First-principles data

quartz (silica) in No. 154, H–C defect pair (H_i–C_O), charge state +1, C1 symmetry by r2SCAN -> bond length r(C–H) in the defect centre 1.094 angstrom, net integrated spin magnetization 0 μB